Simulation summary

TiTc (110) on top of Hf2Ge (211) by r²SCAN+rVV10 => work of separation 4.44 J/m², shortest distance across 2.44 Å, contact potential 0.226 eV
Pm-3m ScRh3(110) on I4/mmm Pt2Si(112) by r²SCAN+rVV10 => work of separation 4.39 J/m², shortest distance across 2.33 Å, contact potential -0.837 eV
Pm-3m AuZn(110) on Cmcm YBO3(100) by r²SCAN+rVV10 (remark: this method failed a lab check: work of separation) => work of separation 1.08 J/m²
F-43m AlSb(110) on R-3m Sr2NBr(10-14) by r²SCAN+rVV10 => work of separation 0.693 J/m², shortest distance across 1.82 Å, interface dipole 1.67 eV
I41/amd Mo2N(001) on P-6m2 ZrTe(10-10) by r²SCAN+rVV10 => work of separation 1.27 J/m², shortest distance across 2.77 Å, contact potential -0.955 eV
a-SiO2 with a RhSb overlayer by r²SCAN with HSE06 band edges (remark: a learned potential made the glass; doubtful) => hole barrier 4.76 eV
monoclinic Ga2O3 (100)/PdSe2 (001) interface by r²SCAN+rVV10 with HSE06 band edges => valence offset (film less substrate) -2.91 eV
Pm-3n Cr3Si(111) on R-3 CaSnO3(0001) by r²SCAN+rVV10 (remark: this method failed a lab check: work of separation) => work of separation 1.57 J/m²
Ta2C (0001) on top of CsICl2 (01-12) by r²SCAN+rVV10 => shortest distance across 2.50 Å, interface dipole -0.198 eV
RbLaO2 (0001) on top of MgBr2 (0001) by r²SCAN+rVV10 => work of separation 0.148 J/m², shortest distance across 3.73 Å, interface dipole -0.369 eV
Fm-3m Ar(100) on Fm-3m LiCl(100) by r²SCAN+rVV10 with HSE06 band edges => valence offset (film less substrate) -3.09 eV, conduction offset (film less substrate) -0.570 eV
Cu (100) on top of HfTe5 (010) by r²SCAN+rVV10 => work of separation 0.918 J/m², shortest distance across 2.42 Å, contact potential 0.122 eV